| Compound | Space group | Case | Method | Remark | Result | measured |
|---|---|---|---|---|---|---|
| NaLiBa2As2 | P-62m | - | GGA-PBE | - | me* 0.19 m_e | - |
| MgMn2Te3 | P-3m1 | - | GGA-PBE | - | formation energy per atom -0.36 eV atom⁻¹ | - |
| monoclinic WO3 (tungstic oxide) | P21/c, #14 | - | HSE06 | - | calculated minimum direct band gap 2.557 eV | WO3 (monoclinic, P21/c): band gap = 2.8 eV |
| hexagonal strontium platinum arsenide (SrPtAs) | P63/mmc, #194 | uniaxial strain ε = -1.2% along [1-100] | PET-OMat-S (machine-learned potential) | - | atomic volume 24.1 Å3/atom | - |
| LaErPAs | R3m | +1.5% uniaxial strain along [0001] | r²SCAN | - | magnetization M 0.73 Bohr magnetons per atom | - |
| tetragonal ordered Ga0.5Al0.5Sb | P-4m2, #115 | uniaxial strain ε = +2% along [110] | PET-OMat-S (machine-learned potential) | - | min. optical phonon freq. at Γ (imag. as negative) 57.01 1/cm | - |
| cubic Pt (platinum) | Fm-3m, #225 | - | GGA-PBEsol | - | D_calc 21.55 g/cm3; average nearest-neighbor distance 2.770 Å; cell parameter a 3.918 Å; avg. NN distance at the Pt site (12 neighbors) 2.770 Å | density = 21.45 g/cm³ (native platinum), a = 3.924 Å (fcc) |
| Ni2OSI2 | Pmm2 | - | revTPSS | - | calculated E_gap 0.00 eV | - |
| tetragonal strontium tin titanium oxide (SrSnTi2O6) | I-42m, #121 | - | GGA-PBE | doubtful | directionally averaged hole effective mass (harmonic mean) 0.828 m_e | - |
| CuAu-ordered Ga0.5In0.5P | - | (001) plane strained biaxially by +0.8% | GGA-PBEsol | - | calculated E_gap 0.87 eV | unstrained Ga0.5In0.5P (phase not stated): band gap = 1.8 eV |
| monoclinic ordered Hf0.25Ti0.75O2 | Cm, #8 | (100) plane strained biaxially by -1.5% | GGA-PBE | - | cell parameter a 12.66 Å; cell length b 3.769 Å; lattice constant c 6.618 Å; D_calc 4.924 g/cm3; average nearest-neighbor distance 1.874 Å; minimum first-shell distance around Hf 1.941 Å | - |
| tetragonal V-Au compound VAu4 | I4/m, #87 | +2.4% biaxial (110) strain at constant perpendicular cell length | GGA-PBE | - | magnetization M 0.43 Bohr magnetons per atom | unstrained VAu4 (Ni4Mo type, I4/m): saturation moment per atom = 0.184 μB |